Calculated properties

crystal, symmetry, method, V/N [Å3/atom]
RhAl₈, "I4/mmm, no. 139", SevenNet-l3i5 (machine-learned potential), 15.6
Sc₄AgZn₅, "P4/mmm, no. 123", r2SCAN, 17.8
LaPt3Au, Imm2, HSE06, 19.7
In₂Al₂BP₅, "Cm, no. 8", r2SCAN, 20.3